Q: What does r2SCAN+rVV10 give for BaLaTe₄ [C2/m, no. 12]?
A: The mean Bader charge (Ba) is 1.39 e, the mean Bader charge (La) is 1.70 e and the mean Bader charge (Te) is -0.77 e.

Q: What does r2SCAN+rVV10 give for C6H3ClN2O4 [P212121]?
A: The electron mass (along c) is 2.9 m_e and the electron mass (along a) is 4.6 m_e.

Q: What does r2SCAN give for La₄NiZn [F-43m, no. 216]?
A: The reflectance (450 nm) is 61 %, the reflectance (550 nm) is 67 %, the reflectance (633 nm) is 70 % and the reflectance (650 nm) is 70 %.

Q: What does r2SCAN+rVV10 give for NaHg₂GaCl₄ [P1, no. 1]?
A: The electron mass (at 6° from a) is 0.33 m_e, the electron mass (at 17° from the normal to the ac plane) is 0.45 m_e and the electron mass (normal to the ab plane) is 0.98 m_e.